non-crystalline InGaZnO4 formed by cooling at 3 kelvin per picosecond, Zn atom (bonded to 4 O at 1.97 to 2.06 Å), defect-free, quenched sample 4; r2SCAN with semicore states (remark: such values missed their lab check; a learned potential made the glass); nuclear quadrupole coupling constant C_Q of ⁶⁷Zn: 25.4 MHz